{"compound": "BBiSc3", "space_group": "Pm-3m, No. 221", "method": "GGA-PBE", "remark": "doubtful: differences from other cells or methods may come from unequal k-meshes, smearings or other settings", "polycrystalline P-wave velocity [km/s]": 5.280, "transverse wave speed cT in a polycrystalline solid [km/s]": 3.273, "ΘD (elastic) [K]": 391.8}
{"compound": "szomolnokite (FeH2O5S)", "space_group": "C2/c, No. 15", "system": "+2.25% shear deformation between [100] and [010]", "method": "GGA-PBEsol", "remark": "not the ground state", "largest on-site spin moment [Bohr magnetons]": 3.509, "total energy per atom referenced to zero strain [meV per atom]": 0.396, "shear stress [GPa]": 0.529}
{"compound": "ordered Ge0.5Si0.5O2", "space_group": "P321, No. 150", "system": "+2% equibiaxial strain in (0001), other strain components zero", "method": "r2SCAN meta-GGA", "remark": "doubtful", "direction-averaged hole mass mh (harmonic mean) [m₀]": 2.359}
{"compound": "BP", "space_group": "P63/mmc, No. 194", "method": "GFN1-xTB (tight binding)", "E − EWZ [meV per atom]": 497.0}
{"compound": "MgO8Ta2Zr", "space_group": "P2, No. 3", "method": "GGA-PBE", "direction-averaged hole mass mh (harmonic mean) [m₀]": 2.198}
{"compound": "LiAg2Cd", "space_group": "Fm-3m", "system": "on the lattice of ScAg2Cd", "method": "RPBE", "DOS near EF (about ±0.2 eV) [states/eV per atom]": 0.353, "average band velocity magnitude at EF [10⁵ m/s]": 10.56}
{"compound": "Se5Ta2", "space_group": "C2/m, No. 12", "method": "LAK", "calculated energy gap [eV]": 0.00}
{"compound": "HgPSe2", "space_group": "R-3m, No. 166", "method": "PET-OMat-S (machine-learned potential)", "mean atomic volume [Å3/atom]": 22.2}
{"compound": "ordered Sn0.625Si0.375", "space_group": "Cm, No. 8", "method": "HSE06 hybrid DFT", "calculated smallest direct gap [eV]": 0.171}
{"compound": "AlCu", "space_group": "R-3m", "method": "MACE-MPA-0 (machine-learned potential)", "energy relative to the C2/m phase [meV per atom]": 87.62}
{"compound": "RuAl2", "space_group": "I4/mmm", "method": "GGA-PBE", "incompressibility [GPa]": 166}
{"compound": "HgSeTeZn", "space_group": "R3m, No. 160", "method": "MACE-MPA-0 (machine-learned potential)", "lowest ω_opt(Γ) (< 0 if imaginary) [cm-1]": 27.82}
{"compound": "CaN8Si6", "space_group": "Imm2, No. 44", "method": "GGA-PBEsol", "direction-averaged hole mass mh (harmonic mean) [m₀]": 1.512}
{"compound": "InSe", "system": "sheet, +1% uniaxial strain along a shortest lattice vector", "method": "GGA-PBEsol", "ionization potential (IP) [eV]": 5.41}
{"compound": "N2OTi2", "space_group": "Cmc21, No. 36", "system": "+3.6% shear deformation between [100] and [001]", "method": "GGA-PBE", "average nearest-neighbor distance [Å]": 1.859, "d_min(Ti–first shell) [Å]": 1.825, "longest Ti bond length in the first coordination shell [Å]": 1.934}
{"compound": "Ba2BiO6Ta", "space_group": "C2/m, No. 12", "system": "(100) biaxial strain, ε = -1.5%", "method": "GGA-PBEsol", "longest Bi bond length in the first coordination shell [Å]": 2.370, "εzz (z normal to the (100) plane) [%]": 1.063}
{"compound": "N2TaW", "space_group": "P-3m1, No. 164", "method": "GGA-PBE", "E_form [eV/atom]": -0.56}
{"compound": "Fe2HfO4", "space_group": "Fd-3m, No. 227", "method": "PET-OMat-S (machine-learned potential)", "shear modulus (VRH average) [GPa]": 35.43, "Young's modulus E in the Hill approximation [GPa]": 97.95, "elastic stiffness constant C11 [GPa]": 174.3, "elastic stiffness constant C12 [GPa]": 120.6, "elastic stiffness constant C44 [GPa]": 42.68}
{"compound": "ordered PbS0.125Te0.875", "space_group": "Pmmm, No. 47", "method": "PET-OMAD-S (machine-learned potential)", "mean atomic volume [Å3/atom]": 32.5}
{"compound": "GaAlSb2", "space_group": "P3m1", "method": "GGA-PBE", "remark": "without LO-TO splitting", "maximum zone-center phonon frequency (no LO-TO splitting) [cm-1]": 305}
{"compound": "CGeHfSi", "space_group": "P3m1, No. 156", "method": "SCAN", "remark": "doubtful: the gap is so narrow that the bands may be crossed or inverted", "calculated smallest direct gap [eV]": 1.087}
{"compound": "Al4Cu15", "space_group": "P4/mmm, No. 123", "method": "r2SCAN meta-GGA", "DOS near EF (about ±0.4 eV) [states/eV per atom]": 0.288}
{"compound": "GeN4Sn2Zn", "space_group": "I-4, No. 82", "system": "(001) biaxial strain, ε = -2.4%", "method": "GGA-PBEsol", "mean atomic volume [Å3/atom]": 13.8}
{"compound": "CdAuP3", "space_group": "C2/m", "method": "GGA-PBEsol", "D(EF) [states/eV per atom]": 0.214}